First-principles data

According to r²SCAN+rVV10, the (010) face of orthorhombic NbTiBiO6 in #33 has a surface energy of 1.0 J m⁻². At the r²SCAN+rVV10 level, the (001) face of orthorhombic CuYPbS3 in #62 shows a surface energy of 0.5 J m⁻². According to r²SCAN, the (211) face of tetragonal ZrHf2Ge2 in #127 has a surface energy of 1.8 J m⁻². At the r²SCAN level, the (10-14) face of rhombohedral Cu15Pr2Li2 in #166 shows a surface energy of 1.4 J m⁻². According to r²SCAN, the (100) face of spinel cadmium indium oxide (remark: may be polar) has a surface energy of 1.5 J m⁻². According to r²SCAN, the (310) face of orthorhombic Cu2SiS3 in #36 has a surface energy of 0.4 J m⁻². According to r²SCAN+rVV10, the (101) surface of chalcopyrite ZnSiP2 in I-42d has a surface energy of 1.2 J m⁻². According to r²SCAN, the (001) face of tetragonal Au2Nb3 in #139 has a surface energy of 1.6 J m⁻².